DFT results

Calculations on K2NiF4-type La2NiO4 ((001) in-plane biaxial strain of +1%) with PBEsol (remark: doubtful) yield an energy relative to the unstrained structure of 1.473 meV atom⁻¹ and an average in-plane stress (σ_xx + σ_yy)/2 (tensile > 0) of 2.044 GPa. Calculations on tetragonal CoSn4 in P4/nbm, no. 125 ((001) in-plane biaxial strain of +1%) with AM05 yield an average in-plane stress (σ_xx + σ_yy)/2 (tensile > 0) of 1.840 GPa. With HSE06, we obtain for 6H-zinc monosulfide (-1.5% [11-20] uniaxial strain) (remark: doubtful: the cell may not be fully relaxed) a calculated lowest direct band-gap energy E_dir of 3.302 eV, an energy relative to the unstrained structure of 1.737 meV atom⁻¹ and a uniaxial tensile stress (negative in compression) of -1.438 GPa. Experimentally, unstrained ZnS (6H, P63mc) has a band gap of 3.84 eV. With PBEsol, we obtain for ZnVAlO4 in Imma (spins alternating (110) planes) an electronic density of states near the Fermi level (within about 0.4 eV) of 0.503 states/eV per atom, a max. atomic spin moment m_s of 1.612 μ_B and a ΔE with respect to the FM-initialized state of 97.84 meV per V atom. With AM05, we obtain for bismuth iridate pyrochlore ((111) in-plane biaxial strain of +1.5%) an electronic density of states near the Fermi level (within about 0.4 eV) of 0.351 states/eV per atom. Calculations on monoclinic CaAg2GeS3Se in P21, no. 4 with PBEsol yield a direction-averaged hole mass m_h (harmonic mean) of 0.642 m_0. With PET-OMat-S (machine-learned potential), we obtain for rhombohedral Ir3Au2 in R-3m, no. 166 (remark: without LO-TO splitting) a highest phonon wavenumber at q = 0 (without LO–TO splitting) of 192 cm⁻¹. With PBEsol, we obtain for tetragonal MnCo4Fe4 in I4/mmm, no. 139 (remark: doubtful) a net spin moment of 0.6 μB/atom. Calculations on monoclinic PbGe3SSe3 in Cm, no. 8 (-0.75% [010] uniaxial strain) with r2SCAN yield a calculated lowest direct band-gap energy E_dir of 0.737 eV. Calculations on tetragonal NpSi3 in P4/mmm, no. 123 ((001) in-plane biaxial strain of +1.6%) with HSE06 yield a mean atomic volume of 17 Å³ per atom. With optB88-vdW, we obtain for monoclinic CuAg in P21/m, no. 11 an electronic density of states near the Fermi level (within about 0.2 eV) of 0.292 states/eV per atom and a mean Fermi velocity ⟨v_F⟩ of 10.32 10⁵ m/s. Calculations on rhombohedral ScCr2AlO6 in R3, no. 146 (+0.8% [0001] uniaxial strain) with rigid-ion Morse (force field) yield an energy relative to the unstrained structure of 0.558 meV atom⁻¹ and a uniaxial tensile stress (negative in compression) of 2.252 GPa.